Calculated properties

Sc<sub>2</sub>Pt<sub>3</sub>Sn (#164), (10-10) facet, film 11.9 angstroms in thickness | r2SCAN+SOC (remark: doubtful: it includes the strain energy of another functional's geometry) | surface energy: 1.20 J/m²
NiGe (#129), (001) facet, film 14.4 angstroms in thickness | PET-OMat-S (machine-learned potential) | surface energy: 1.00 J/m²
Ti<sub>8</sub>Si (#139), (100) facet, film 12.9 angstroms in thickness | PBEsol | surface energy: 2.15 J/m²
NiAs-type TiSe (#194), (11-20) facet, film 10.1 angstroms in thickness | r2SCAN | surface energy: 0.96 J/m²
TiTaSn (I4/mmm), (001) surface, 7.3 Å film | r2SCAN+SOC (remark: doubtful: it includes the strain energy of another functional's geometry) | surface energy: 0.91 J/m²
NbVMo<sub>3</sub> (#63), (010) facet, film 15.6 angstroms in thickness | PET-MAD-S 1.6 (machine-learned potential) | surface energy: 2.86 J/m²
TaFeGe (P63mc), (11-20) surface, 6.1 Å film | HSEsol (remark: doubtful: it includes the strain energy of another functional's geometry) | surface energy: 1.99 J/m²
CaPtGe (#44), (100) facet, film 10.8 angstroms in thickness | r2SCAN | surface energy: 1.14 J/m²
Ir3Ga2Al (P4/mmm), (101) surface, 8.6 Å film | PBEsol | surface energy: 2.32 J/m²
BaSr2Pd (Cmcm), (001) surface, 15.5 Å film | HSE06 (remark: doubtful: it includes the strain energy of another functional's geometry) | surface energy: 0.33 J/m²
BaPdTe (#109), (110) facet, film 11.4 angstroms in thickness | HSE06 (remark: doubtful: it includes the strain energy of another functional's geometry) | surface energy: 0.49 J/m²
TiCuSb (#139), (001) facet, film 6.7 angstroms in thickness | vdW-DF2 | surface energy: 0.48 J/m²
alpha-TiAu, (100) facet, film 9.9 angstroms in thickness | HISS (remark: doubtful: it includes the strain energy of another functional's geometry) | surface energy: 2.08 J/m²
Pb<sub>6</sub>Se<sub>5</sub>Te (#12), (010) facet, film 13.1 angstroms in thickness | PET-OMat-S (machine-learned potential) | surface energy: 0.27 J/m²
TaWN (#157), (10-10) facet, film 4.5 angstroms in thickness | MACE-MPA-0 (machine-learned potential) | surface energy: 2.25 J/m²
SrPd<sub>2</sub>Ga (#194), (10-10) facet, film 11.3 angstroms in thickness | SevenNet-l3i5 (machine-learned potential) | surface energy: 1.07 J/m²